iridium in No. 225, isolated 0.44 nm thick (111) slab, 2 monolayers
functional: DFT-r2SCAN
relaxed interlayer spacing d_1,2 (layers numbered from the top): 2.133 Å

copper in No. 225, isolated 2.32 nm thick (100) slab, 13 monolayers
functional: DFT-r2SCAN
relaxed interlayer spacing d_1,2 (layers numbered from the top): 1.735 Å
relaxed interlayer spacing d_2,3 (layers numbered from the top): 1.798 Å
relaxed interlayer spacing d_3,4 (layers numbered from the top): 1.793 Å

RhAl in Pm-3m, free-standing 1.47 nm thick (110) film, 7 atomic layers
functional: DFT-r2SCAN
relaxed interlayer spacing d_1,2 (layers numbered from the top): 2.107 Å
relaxed interlayer spacing d_2,3 (layers numbered from the top): 2.099 Å
relaxed interlayer spacing d_3,4 (layers numbered from the top): 2.100 Å

niobium arsenide in No. 109, isolated 1.18 nm thick (001) slab, 8-atomic-layer slab, asymmetric termination, ordered Cl adsorption on the Nb-terminated top side at a coverage of 8.3 × 10¹⁴ atoms/cm²
functional: DFT-r2SCAN
relaxed interlayer spacing d_1,2 (layers numbered from the top): 1.003 Å
relaxed interlayer spacing d_2,3 (layers numbered from the top): 1.952 Å
relaxed interlayer spacing d_3,4 (layers numbered from the top): 0.993 Å

nickel monoaluminide in No. 221, isolated 1.07 nm thick (111) slab, 13-atomic-layer slab, Al termination on both surfaces, ordered F overlayer adsorbed on the upper one at a coverage of 7.1 atoms/nm²
functional: DFT-r2SCAN
relaxed interlayer spacing d_1,2 (layers numbered from the top): 1.088 Å
relaxed interlayer spacing d_2,3 (layers numbered from the top): 0.473 Å
relaxed interlayer spacing d_3,4 (layers numbered from the top): 0.957 Å

gold in No. 225, isolated 3.06 nm thick (110) slab, 21 monolayers
functional: DFT-r2SCAN
relaxed interlayer spacing d_1,2 (layers numbered from the top): 1.255 Å
relaxed interlayer spacing d_2,3 (layers numbered from the top): 1.590 Å
relaxed interlayer spacing d_3,4 (layers numbered from the top): 1.404 Å

nickel monosilicide in No. 62, isolated 1.79 nm thick (100) slab, 28-atomic-layer slab, Si-terminated on both sides, unrelaxed spacing of 0.87 Å to the subsurface Ni layer
functional: DFT-r2SCAN
relaxed interlayer spacing d_1,2 (layers numbered from the top): 0.811 Å
relaxed interlayer spacing d_2,3 (layers numbered from the top): 0.071 Å
relaxed interlayer spacing d_3,4 (layers numbered from the top): 0.771 Å

Co in P63/mmc, free-standing 0.49 nm thick (11-20) film, 4 atomic layers
functional: DFT-PBEsol
relaxed interlayer spacing d_1,2 (layers numbered from the top): 1.069 Å
relaxed interlayer spacing d_2,3 (layers numbered from the top): 1.311 Å
relaxed interlayer spacing d_3,4 (layers numbered from the top): 1.069 Å

AlPt in No. 198, isolated 1.71 nm thick (100) slab, thickness 14 atomic layers, two mixed Al/Pt surfaces, each cut 0.92 Å above the underlying Al/Pt layer
functional: DFT-r2SCAN
relaxed interlayer spacing d_1,2 (layers numbered from the top): 0.728 Å
relaxed interlayer spacing d_2,3 (layers numbered from the top): 1.618 Å
relaxed interlayer spacing d_3,4 (layers numbered from the top): 0.858 Å

scandium trialuminide in No. 221, isolated 1.89 nm thick (111) slab, 8 monolayers
functional: DFT-r2SCAN
relaxed interlayer spacing d_1,2 (layers numbered from the top): 2.419 Å
relaxed interlayer spacing d_2,3 (layers numbered from the top): 2.384 Å
relaxed interlayer spacing d_3,4 (layers numbered from the top): 2.362 Å

Al in Fm-3m, free-standing 0.69 nm thick (111) film, 3 atomic layers, with 7.3 N atoms/nm² adsorbed in an ordered layer on the top face
functional: DFT-r2SCAN
relaxed interlayer spacing d_1,2 (layers numbered from the top): 2.519 Å
relaxed interlayer spacing d_2,3 (layers numbered from the top): 2.367 Å

rhodium in No. 225, isolated 1.1 nm thick (111) slab, 5-atomic-layer slab, ordered O adsorption on the top side at a coverage of 8 × 10¹⁴ atoms/cm²
functional: DFT-r2SCAN
remark: magnetic here, unlike the bulk, perhaps spuriously
relaxed interlayer spacing d_1,2 (layers numbered from the top): 2.254 Å
relaxed interlayer spacing d_2,3 (layers numbered from the top): 2.194 Å
relaxed interlayer spacing d_3,4 (layers numbered from the top): 2.183 Å

nickel disilicide in No. 225, isolated 1.24 nm thick (111) slab, 12-atomic-layer slab, Si-terminated on both sides, unrelaxed spacing of 0.78 Å to the subsurface Ni layer, ordered O adlayer of 8 atoms/nm² on the top surface
functional: DFT-r2SCAN
relaxed interlayer spacing d_1,2 (layers numbered from the top): 0.762 Å
relaxed interlayer spacing d_2,3 (layers numbered from the top): 0.814 Å
relaxed interlayer spacing d_3,4 (layers numbered from the top): 1.506 Å

titanium aluminide in No. 123, isolated 0.69 nm thick (111) slab, 3-atomic-layer film, indexed in the four-atom cell setting
functional: DFT-r2SCAN
remark: magnetic here, unlike the bulk, perhaps spuriously
relaxed interlayer spacing d_1,2 (layers numbered from the top): 2.316 Å
relaxed interlayer spacing d_2,3 (layers numbered from the top): 2.316 Å